Calculated properties

Crystal  Symmetry  Case  Theory  Remark  Result
Bi<sub>4</sub>As<sub>2</sub>S<sub>3</sub>  C2/m  -  HSE06+D3  -  energy of formation -0.20 eV per atom
ZrNb<sub>2</sub>MnFe<sub>4</sub>  R3m  -  r2SCAN  the magnetic order is undecided  largest atomic moment 2.74 μB; magnetisation 0.96 T; size of the spin polarisation at Fermi level 25 %; lead of parallel spins over the best other order 1 meV per magnetic atom
Ba<sub>2</sub>Mg(NH<sub>2</sub>)<sub>6</sub>  R-3  (10-17) surface  r2SCAN  perhaps lowered by a distortion  surface energy 0.15 J/m²
Tl<sub>2</sub>Cu<sub>4</sub>Co<sub>2</sub>S<sub>5</sub>  I4/mmm  -  r2SCAN  -  density 6.67 g/cm³; cohesive energy 3.71 eV/atom; states at Fermi level 0.221 per eV per atom
WReB<sub>4</sub>  P-6m2  -  r2SCAN  -  bulk modulus 337 GPa
LiPt<sub>2</sub>Al  P2<sub>1</sub>  -  r2SCAN  -  volume 13.9 Å³ per atom
MnFe2IrO6  Pna21  -  r²SCAN+U  -  volume 11.0 Å³ per atom
NiSb<sub>3</sub>O<sub>6</sub>  P-1  -  r²SCAN+U+rVV10  the magnetic order is undecided  largest atomic moment 1.70 μB; magnetisation 0.08 T; lead of parallel spins over the best other order -9 meV per magnetic atom
Si<sub>5</sub>O<sub>6</sub>N<sub>4</sub>H<sub>4</sub>  I-4  -  r²SCAN+rVV10  -  volume 16.3 Å³ per atom
Pb<sub>2</sub>F<sub>3</sub>  Pmmn  -  r²SCAN+rVV10  -  density 8.44 g/cm³; energy above competing phases 38 meV/atom; cohesive energy 4.07 eV/atom; states at Fermi level 0.05 per eV per atom
MnFeGe2  P4/mmm  -  r2SCAN  -  net moment 0.00 μB per atom
Zn2AuInO4  R-3m  -  r2SCAN  -  density 7.96 g/cm³; energy above competing phases 7 meV/atom; cohesive energy 3.93 eV/atom